{"compound": "triclinic FeOF3", "space_group": "P-1, No. 2", "method": "r2SCAN+U+rVV10", "elastic constant (C11) [GPa]": 218, "elastic constant (C12) [GPa]": 17.3, "elastic constant (C13) [GPa]": 5.9, "elastic constant (C22) [GPa]": 144, "elastic constant (C23) [GPa]": 3.9, "elastic constant (C33) [GPa]": 10.3}
{"compound": "tetragonal La4PTe3", "space_group": "I4/mmm, No. 139", "method": "r2SCAN+rVV10", "states at Fermi level with spin-orbit coupling [per eV per atom]": 0.50}